Simulation summary

wurtzite GaN in P63mc, No. 186, N-site F complexed with Ga-site Sc, lowest-energy structure taken separately for each charge; HSE06 hybrid DFT (remark: not checked against measurements); change in defect formation energy at -1.5% volumetric strain under hydrostatic deformation, charge state +2, Fermi level at the VBM: 205 meV; change in defect formation energy at +1.5% volumetric strain under hydrostatic deformation, charge state +2, Fermi level at the VBM: -204 meV; strain-induced shift in formation energy under -2% in-plane biaxial strain on (001), q = +2, EF = E_VBM: 599 meV; strain-induced shift in formation energy under +2% in-plane biaxial strain on (001), q = +2, EF = E_VBM: -355 meV; change in defect formation energy at -1% strain under uniaxial stress along [100] for charge state +2, most favorable orientation, Fermi level at the VBM: 171 meV; change in defect formation energy at +1% strain under uniaxial stress along [100] for charge state +2, most favorable orientation, Fermi level at the VBM: -37 meV